Calculated properties

antipolar orthorhombic (Pbca) HfO2 with Y on 6.25% of the cation sites and Nb on 6.25% of the cation sites (clamped to the polar phase's (001) plane at +2% biaxial strain, in its own lowest orientation, one quasi-random Hf28Y2Nb2O64 cell) was studied in r2SCAN+rVV10, where its effective coordination number (ECN) of Y equals 6.8, its average bond length l_av of Y equals 2.278 angstrom, its effective coordination number (ECN) of Hf equals 6.8, its average bond length l_av of Hf equals 2.148 angstrom, its effective coordination number (ECN) of Nb equals 6.6 and its average bond length l_av of Nb equals 2.063 angstrom.

rock-salt MgO with 2 Y for Mg and 1 Mg vacancy in 16 formula units (lowest arrangement found, stress-free, space group C2) was studied in r2SCAN+rVV10 (remark: not checked against measurements), where its ECN of Y equals 5.8, its maximum Y displacement from the ideal position equals 0.16 angstrom and its maximum O displacement from the ideal position equals 0.19 angstrom.